Computed values

At the HISS level, a Si dangling bond (backed by two Si and one O) with added F near the interface of HfO2/SiO2 on Si(001) (model 2) (top interface SiO2/Si(001), no. 1, 0.6 Å on the Si side) (remark: one site in one model; shallow levels aren't counted; a lower structure may be missing) shows a stable charge state throughout the Si band gap of 0.00 e.

At the TASK level, an O vacancy near the interface of SiO2 on Si(001) (0.3 Å into the Si from interface 1) (remark: one site in one model; shallow levels aren't counted) shows a stable charge state throughout the Si band gap of 0.00 e.